KAg2PS4 (I-42m) by DD-r2SCANH with spin-orbit coupling => excess of the least direct gap over the band gap by DD-r2SCANH 0.44 eV
Ca4MgSi2N6 (Fddd) by DD-r2SCANH => excess of the least direct gap over the band gap by DD-r2SCANH 0.39 eV
CaTa2O6 (calcium metatantalate) (P-3) by DD-r2SCANH with spin-orbit coupling => excess of the least direct gap over the band gap by DD-r2SCANH 0.02 eV
Ca7Hg5O6Br12 (Pm) by DD-r2SCANH with spin-orbit coupling => excess of the least direct gap over the band gap by DD-r2SCANH 0.05 eV
calcium gallium tantalum oxide Ca2GaTaO6 (P2_1/c) by DD-r2SCANH with spin-orbit coupling => excess of the least direct gap over the band gap by DD-r2SCANH 0.09 eV
Na5BiO5 (C2/m) by DD-r2SCANH with spin-orbit coupling => excess of the least direct gap over the band gap by DD-r2SCANH 0.19 eV
sodium copper gold antimonide Na4CuAuSb2 (C2/m) by DD-r2SCANH with spin-orbit coupling => excess of the least direct gap over the band gap by DD-r2SCANH 0.21 eV
Cs2CaSnO4 (Pnma) by DD-r2SCANH with spin-orbit coupling => excess of the least direct gap over the band gap by DD-r2SCANH 0.00 eV
TlCl (thallous chloride) (Cmcm) by DD-r2SCANH with spin-orbit coupling => excess of the least direct gap over the band gap by DD-r2SCANH 0.04 eV
SrHBr (strontium hydride bromide) (P4/nmm) by DD-r2SCANH with spin-orbit coupling => excess of the least direct gap over the band gap by DD-r2SCANH 0.00 eV
Ba2HgTeO6 (I4/m) by DD-r2SCANH with spin-orbit coupling => excess of the least direct gap over the band gap by DD-r2SCANH 0.01 eV
BiScO3 (bismuth scandium oxide) (R3c) by DD-r2SCANH with spin-orbit coupling => excess of the least direct gap over the band gap by DD-r2SCANH 0.07 eV
K2Te (Fm-3m) by DD-r2SCANH with spin-orbit coupling => excess of the least direct gap over the band gap by DD-r2SCANH 0.06 eV
AgTcO4 (silver pertechnetate) (Pmn2_1) by DD-r2SCANH with spin-orbit coupling => excess of the least direct gap over the band gap by DD-r2SCANH 0.31 eV
CsSrPS4 (Pnma) by DD-r2SCANH with spin-orbit coupling => excess of the least direct gap over the band gap by DD-r2SCANH 0.00 eV
antifluorite dimagnesium silicide by DD-r2SCANH => excess of the least direct gap over the band gap by DD-r2SCANH 2.09 eV